Computed values

According to DFT-PBEsol, hexagonal TcN (technetium mononitride) (No. 194) has a heat of formation of -0.12 eV atom⁻¹.